PBEsol gives orthorhombic RhAsTe in Pca2₁ an energy of formation of -0.53 eV per atom.

MS-B86bl predicts that Re substituting for Ag in PtAg3 in Pm-3m (1 in 24) (remark: doubtful: it includes the strain energy of another functional's geometry) has a substitution energy of 1.73 eV.